cleavage of one H atom from adsorbed HN(CH3)2 to form N(CH3)2* and H* on the Sc/Si termination of ScSi(010) (axes chosen so that c < a < b) | rev-vdW-DF2 | transition-state N–H bond length for the bond being broken 1.52 Å | transition-state imaginary-mode wavenumber with immobile slab atoms, sign dropped 1023 cm^-1 | total net Bader charge of the adsorbed species in the TS geometry -0.71 e | E_ZPE(TS) − E_ZPE(IS) -0.24 eV
surface reaction NH3* → NH2* + H* over θ-CuAl2(101) (Al/Cu termination) | rev-vdW-DF2 | transition-state N–H bond length for the bond being broken 1.63 Å | transition-state imaginary-mode wavenumber with immobile slab atoms, sign dropped 1038 cm^-1 | total net Bader charge of the adsorbed species in the TS geometry -0.68 e | E_ZPE(TS) − E_ZPE(IS) -0.24 eV
the reaction NH3* + Cl* → NH2* + HCl* on Mo(321) precovered with 7.2 Cl per nm², 1.11 nm² cell | rev-vdW-DF2 (remark: the barrier may be too high, as the path starts above the reactants' lowest state; the layer rearranges into a higher form than its reference, and a lower one may exist) | transition-state N–H bond length for the bond being broken 1.88 Å | length of the forming H-Cl bond in the transition state 1.35 Å | transition-state imaginary-mode wavenumber with immobile slab atoms, sign dropped 81 cm^-1 | total net Bader charge of the adsorbed species in the TS geometry -0.48 e | E_ZPE(TS) − E_ZPE(IS) -0.14 eV
reaction NH3* + O* → NH2* + OH* on Al-terminated D023-ZrAl3(110) | rev-vdW-DF2 (remark: the barrier may be too low, as DFT didn't follow the whole path) | transition-state N–H bond length for the bond being broken 1.51 Å | length of the forming H-O bond in the transition state 1.14 Å | transition-state imaginary-mode wavenumber with immobile slab atoms, sign dropped 552 cm^-1 | total net Bader charge of the adsorbed species in the TS geometry -1.75 e | E_ZPE(TS) − E_ZPE(IS) -0.13 eV
Mo(NH3)(CO)4* dissociation to Mo(NH2)(CO)4* and H* on the Mo/N termination of β-Mo2N(001) | rev-vdW-DF2 | transition-state N–H bond length for the bond being broken 1.37 Å | transition-state imaginary-mode wavenumber with immobile slab atoms, sign dropped 1241 cm^-1 | total net Bader charge of the adsorbed species in the TS geometry -1.70 e | E_ZPE(TS) − E_ZPE(IS) -0.16 eV
elementary step CH3NH* + * → CH3N* + H* on Pt(111) | rev-vdW-DF2 | transition-state N–H bond length for the bond being broken 1.46 Å | transition-state imaginary-mode wavenumber with immobile slab atoms, sign dropped 1100 cm^-1 | total net Bader charge of the adsorbed species in the TS geometry -0.18 e | E_ZPE(TS) − E_ZPE(IS) -0.18 eV